DFT (LDA) run on Cu4Al [P213] finished: electronic density of states near the Fermi level (within about 0.4 eV) = 0.299 states/eV per atom